Simulation summary

Within PBEsol, CdSnS3 (R32, #155) (remark: doubtful) is found to have a density of states within about 0.4 eV of the Fermi level of 0.030 states/eV per atom. Within HSE06@PBE, the (100) surface of SiO2 (I41/amd) (5.3 Å film) is found to have an ionization potential of 8.20 eV. When SiO2 (amorphous) is measured, the ionisation energy is 9.4 eV. the NbPS(001) surface (Immm, #71) (6.0 Å film) was studied in r2SCAN, where its work function equals 5.17 eV. A neutral C vacancy (VC) in Hf4CN3 (Cmmm, #65) (32-atom cell, from the pure elements) was studied in PET-MAD-S 1.6 (machine-learned potential), where its defect formation energy equals 2.30 eV. The (001) surface of FeTaO4 (P21/c) (5.1 Å film) was studied in r2SCAN (remark: not the ground state), where its surface energy equals 1.19 J/m². Within r2SCAN, the (001) surface of BiS2 (C2/m) (22.0 Å film) is found to have an ionization potential of 5.26 eV. the orthorhombic ZnGeN2(100) surface (13.6 Å film) was studied in revPBE+D3(BJ), where its ionization potential equals 5.34 eV. Within PET-MAD-S 1.6 (machine-learned potential), a neutral Li vacancy (VLi) (next to 1 Cd, 6 Li and 7 Mg) in ordered LiMg0.75Cd0.25 (R-3m, #166) (32-atom cell, from the pure elements) is found to have a defect formation energy of 0.80 eV. Sc substituting for Ga (site 2 of 2) in MgGa2GeN4 (I-4) (1 in 10) was studied in vdW-DF-cx (remark: doubtful: it includes the strain energy of another functional's geometry), where its substitution energy equals -2.08 eV. The (11-20) surface of BeZn2SSe2 (P3m1) (3.8 Å film) was studied in r²SCAN+D4 (remark: doubtful: it includes the strain energy of another functional's geometry), where its surface energy equals 0.35 J/m². Zn3Si2GeP6 (P31m, #157) was studied in SevenNet-l3i5 (machine-learned potential), where its volume equals 20.0 Å³ per atom. A free-standing 2D crystal of La2GeBr2 (R-3m, #166) (3 layers) was studied in rev-vdW-DF2, where its ionization potential equals 4.88 eV. Within PBEsol, the MnBi(10-10) surface (P63/mmc, #194) (11.0 Å film) (remark: doubtful) is found to have a spin polarisation near the Fermi level of -1.17 %. Within PBEsol+D3(BJ), the LaAgF4(11-20) surface (R-3m, #166) (8.3 Å film) is found to have an electron affinity of 2.43 eV. the SrCa2F6(110) surface (Immm, #71) (9.8 Å film) was studied in PBE, where its surface energy equals 0.34 J/m². Within revPBE+D3(BJ), In2AlGaO6 (R3) is found to have a hole mass (harmonic mean over directions) of 1.741 m_e and an energy of mixing from InAlO3 and InGaO3 in the R3c structure of 5.579 meV/atom.